First-principles data

a-GaZnO (Ga:Zn = 2:1), O atom (neighbours Ga at 1.82 Å (which has 4 O), Ga at 1.89 Å (5 O), Ga at 2.00 Å (5 O)), melt-quench model no. 4, without defects, 1 eV smearing, energy calibration from the experimental ZnO peak position | r2SCAN with a full core hole (remark: not checked against measurements; a learned potential made the glass) | oxygen K-edge photoabsorption cross section at peak 1 of 3: 1.18 Mb | O K-edge XANES peak height (absolute cross section, 2nd of 3 peaks): 0.70 Mb | oxygen K-edge X-ray absorption cross section at peak 3 of 3: 0.40 Mb
amorphous In-Zn oxide (In:Zn = 2:1), O atom (neighbours In at 2.09 Å (which has 5 O), In at 2.10 Å (5 O), Zn at 2.11 Å (5 O), In at 2.20 Å (5 O)), defect-free, quenched sample 3, 1 eV broadening, energy scale calibrated to ZnO's measured peak | r2SCAN with a full core hole (remark: not checked against measurements; a learned potential made the glass) | oxygen K-edge photoabsorption cross section at peak 1 of 3: 0.91 Mb | O K-edge XANES peak height (absolute cross section, 2nd of 3 peaks): 1.11 Mb | oxygen K-edge X-ray absorption cross section at peak 3 of 3: 0.42 Mb
amorphous InGaZnO_x (In/Ga/Zn molar ratio 1/1/2), O atom (neighbours Ga at 1.82 Å (which has 4 O), Zn at 1.95 Å (4 O), In at 2.11 Å (5 O)), melt-quench model no. 5, without defects, 1 eV smearing, energy calibration from the experimental ZnO peak position | r2SCAN with a full core hole (remark: not checked against measurements; a learned potential made the glass) | oxygen K-edge photoabsorption cross section at peak 1 of 3: 0.97 Mb | O K-edge XANES peak height (absolute cross section, 2nd of 3 peaks): 0.87 Mb | oxygen K-edge X-ray absorption cross section at peak 3 of 3: 0.39 Mb
a-InZnO (In:Zn = 5:1), O atom (neighbours In at 2.17 Å (which has 5 O), In at 2.19 Å (6 O), In at 2.26 Å (5 O), In at 2.28 Å (5 O)), melt-quench model no. 1, without defects, 1 eV smearing, energy calibration from the experimental ZnO peak position | LAK with a full core hole on r2SCAN geometries (remark: not checked against measurements; a learned potential made the glass) | oxygen K-edge photoabsorption cross section at peak 1 of 4: 1.11 Mb | O K-edge XANES peak height (absolute cross section, 2nd of 4 peaks): 0.62 Mb | oxygen K-edge X-ray absorption cross section at peak 3 of 4: 0.72 Mb | O K-edge NEXAFS peak height (absolute cross section, 4th of 4 peaks): 0.35 Mb
amorphous InGaZnO_x (In/Ga/Zn molar ratio 2/3/1), mean spectrum of 8 random O atoms, melt-quench model no. 2, without defects, 1 eV smearing, energy calibration from the experimental ZnO peak position | LAK with a full core hole on r2SCAN geometries (remark: not checked against measurements; a learned potential made the glass) | oxygen K-edge photoabsorption cross section at peak 1 of 2: 1.00 Mb | O K-edge XANES peak height (absolute cross section, 2nd of 2 peaks): 0.80 Mb
a-GaZnO (Ga:Zn = 1:5), O atom (neighbours Ga at 1.85 Å (which has 4 O), Zn at 1.93 Å (4 O), Zn at 1.93 Å (4 O)), melt-quench model no. 4, without defects, 1 eV smearing, energy calibration from the experimental ZnO peak position | LAK with a full core hole on r2SCAN geometries (remark: not checked against measurements; a learned potential made the glass) | oxygen K-edge photoabsorption cross section at peak 1 of 2: 1.00 Mb | O K-edge XANES peak height (absolute cross section, 2nd of 2 peaks): 0.98 Mb
amorphous In-Ga-Zn oxide (In:Ga:Zn = 2:1:3), O atom (neighbours Zn at 1.93 Å (which has 4 O), Zn at 1.96 Å (4 O), Zn at 2.00 Å (4 O), In at 2.29 Å (5 O); 2.48 Å from the defect) at an O vacancy (charge +2; the missing O was bonded to 1 In, 1 Ga and 2 Zn; nearest metals Zn at 2.1 Å, Zn at 2.1 Å, In at 2.4 Å, Ga at 2.6 Å and In at 3.0 Å), 1 eV broadening, energy scale calibrated to ZnO's measured peak | r2SCAN with a full core hole (remark: not checked against measurements; a learned potential made the glass) | oxygen K-edge photoabsorption cross section at peak 1 of 2: 1.14 Mb | O K-edge XANES peak height (absolute cross section, 2nd of 2 peaks): 0.56 Mb
amorphous InGaZnO₄ with a low mass density of 5.53 g cm⁻³, O atom (neighbours Ga at 1.84 Å (which has 4 O), Zn at 1.98 Å (4 O), Zn at 1.99 Å (4 O), In at 2.28 Å (6 O)), melt-quench model no. 8, without defects, 1 eV smearing, energy calibration from the experimental ZnO peak position | LAK with a full core hole on r2SCAN geometries (remark: not checked against measurements; a learned potential made the glass) | oxygen K-edge photoabsorption cross section at peak 1 of 3: 1.11 Mb | O K-edge XANES peak height (absolute cross section, 2nd of 3 peaks): 1.00 Mb | oxygen K-edge X-ray absorption cross section at peak 3 of 3: 0.35 Mb
a-InZnO (In:Zn = 1:5), O atom (neighbours Zn at 1.89 Å (which has 3 O), Zn at 1.95 Å (4 O), Zn at 2.10 Å (5 O), In at 2.19 Å (5 O)), melt-quench model no. 6, without defects, 1 eV smearing, energy calibration from the experimental ZnO peak position | LAK with a full core hole on r2SCAN geometries (remark: not checked against measurements; a learned potential made the glass) | oxygen K-edge photoabsorption cross section at peak 1 of 4: 0.88 Mb | O K-edge XANES peak height (absolute cross section, 2nd of 4 peaks): 0.87 Mb | oxygen K-edge X-ray absorption cross section at peak 3 of 4: 0.74 Mb | O K-edge NEXAFS peak height (absolute cross section, 4th of 4 peaks): 0.64 Mb
a-InGaO (In:Ga = 1:5), O atom (neighbours Ga at 1.86 Å (which has 5 O), Ga at 1.89 Å (5 O), Ga at 1.91 Å (4 O)), melt-quench model no. 6, without defects, 1 eV smearing, energy calibration from the experimental ZnO peak position | r2SCAN with half a core hole (remark: not checked against measurements; a learned potential made the glass) | oxygen K-edge photoabsorption cross section at peak 1 of 3: 1.50 Mb | O K-edge XANES peak height (absolute cross section, 2nd of 3 peaks): 0.80 Mb | oxygen K-edge X-ray absorption cross section at peak 3 of 3: 0.51 Mb
amorphous InGaZnO_x (In/Ga/Zn molar ratio 3/2/1), O atom (neighbours Ga at 1.85 Å (which has 5 O), In at 2.11 Å (6 O), In at 2.20 Å (6 O)), melt-quench model no. 7, without defects, 1 eV smearing, energy calibration from the experimental ZnO peak position | r2SCAN with a full core hole (remark: not checked against measurements; a learned potential made the glass) | oxygen K-edge photoabsorption cross section at peak 1 of 2: 0.83 Mb | O K-edge XANES peak height (absolute cross section, 2nd of 2 peaks): 0.79 Mb
amorphous InGaZnO_x (In/Ga/Zn molar ratio 2/2/1), O atom (neighbours Ga at 1.80 Å (which has 4 O), Ga at 1.88 Å (4 O), In at 2.14 Å (5 O)), melt-quench model no. 6, without defects, 1 eV smearing, energy calibration from the experimental ZnO peak position | r2SCAN with half a core hole (remark: not checked against measurements; a learned potential made the glass) | oxygen K-edge photoabsorption cross section at peak 1 of 4: 0.58 Mb | O K-edge XANES peak height (absolute cross section, 2nd of 4 peaks): 0.94 Mb | oxygen K-edge X-ray absorption cross section at peak 3 of 4: 1.33 Mb | O K-edge NEXAFS peak height (absolute cross section, 4th of 4 peaks): 0.49 Mb